Simulation summary

Calculations on MnNiO₂ (No. 65) (12 GPa) with DFT-r2SCAN (remark: without LO-TO splitting) yield a top zone-centre optical mode of 545 cm-1.
Calculations on HfTiSi (No. 69) with PET-OMat-S (machine-learned potential) (remark: without LO-TO splitting) yield a top zone-centre optical mode of 374 cm-1.
Calculations on Pd₁₀ZnIn (No. 12) with DFT-r2SCAN (remark: without LO-TO splitting) yield a top zone-centre optical mode of 218 cm-1.
Calculations on TiMoS₄ (No. 160) (uniaxial strain ε = -2.4% along [1-100]) with rVV10 (remark: without LO-TO splitting) yield a top zone-centre optical mode of 428 cm-1.
With DFT-PBEsol, we obtain for Cs2GeF2Cl4 (I4/mmm) (at 1 GPa) (remark: without LO-TO splitting) a top zone-centre optical mode of 561 cm-1.
With MACE-MPA-0 (machine-learned potential), we obtain for MgBeZn₂Te₄ (No. 160) (-0.8% (10-10) biaxial strain) (remark: without LO-TO splitting) a top zone-centre optical mode of 480 cm-1.
Calculations on ScGaN2 (R3m) with DFT-r2SCAN (remark: without LO-TO splitting) yield a top zone-centre optical mode of 707 cm-1.
With DFT-PBEsol, we obtain for BeAg₂GeS₄ (No. 82) (sheared by +3.38% between the [110] and [001] axes) (remark: without LO-TO splitting) a top zone-centre optical mode of 531 cm-1.
Calculations on CdSiBi₂ (No. 122) (uniaxial strain ε = -1% along [100]) with DFT-r2SCAN (remark: without LO-TO splitting) yield a top zone-centre optical mode of 299 cm-1.
With DFT-PBEsol, we obtain for BiGaO3 (Cm) (remark: without LO-TO splitting) a top zone-centre optical mode of 631 cm-1.
Calculations on ZnCdSn₂P₂As₂ (No. 5) (uniaxial strain ε = +1% along [001]) with PET-MAD-S 1.6 (machine-learned potential) (remark: without LO-TO splitting) yield a top zone-centre optical mode of 321 cm-1.
Calculations on Ag₂AuIn (No. 123) with DFT-r2SCAN (remark: without LO-TO splitting) yield a top zone-centre optical mode of 144 cm-1.